{"formula": "NaMgBN2", "sg": "I-4m2, No. 119", "case": "-2.25% uniaxial strain along [001], other dimensions held", "xc": "DFT-PBEsol", "lowest optical-branch frequency at the BZ center (negative for an imaginary mode) [1/cm]": 169.1, "ε∞ (isotropic average)": 3.108, "mean long-wavelength refractive index": 1.763, "double refraction (ne − no)": 0.230}
{"formula": "InGaAl2P4", "sg": "P-4m2, No. 115", "xc": "GFN1-xTB (tight binding)", "V/N [Å^3/atom]": 22.7}
{"formula": "Ca4Ru", "sg": "Pm-3m, No. 221", "xc": "DFT-HSE06", "V/N [Å^3/atom]": 34.8}
{"formula": "CdAl4As4S", "sg": "R3m, No. 160", "xc": "DFT (LDA)", "calculated direct gap Eg,dir [eV]": 1.507}
{"formula": "RbKAu4P2", "sg": "I-4, No. 82", "xc": "DFT-HSE06", "calculated direct gap Eg,dir [eV]": 1.151}
{"formula": "Sr5Ca3N4Se", "sg": "Cm", "xc": "DFT-r2SCAN", "V/N [Å^3/atom]": 25.6}
{"formula": "GaSb", "case": "+3% biaxial strain in the (110) plane", "xc": "DFT-HSE06", "remark": "doubtful: the result may have an error that comes from the set-up or the analysis", "calculated direct gap Eg,dir [eV]": 0.257, "strain energy Es [meV per atom]": 20.52, "⟨σ∥⟩ (tension positive) [GPa]": 3.912, "expt.": "unstrained GaSb (ZnS type, F-43m): band gap = 0.7 eV (298 K)"}
{"formula": "Mg2Zr2Cd", "sg": "I4/mmm, No. 139", "xc": "WC", "enthalpy of formation [eV/atom]": -0.07}
{"formula": "Ca5Te3SSe", "sg": "Cm, No. 8", "xc": "DFT-r2SCAN", "remark": "doubtful", "electron effective mass m* [mₑ]": 0.39}
{"formula": "Ga3Al3P4As2", "sg": "Pmm2, No. 25", "xc": "PET-MAD-S 1.6 (machine-learned potential)", "ΘD (elastic) [K]": 419.4}
{"formula": "ScY2Ga2N5", "sg": "R3m, No. 160", "case": "on the lattice of ScIn2Ga2N5", "xc": "mBEEF", "calculated direct gap Eg,dir [eV]": 2.218}
{"formula": "Zn2PtAg", "sg": "P4/mmm, No. 123", "xc": "DFT-HSE06", "remark": "doubtful", "average electron speed at the Fermi level [10⁵ m/s]": 12.82}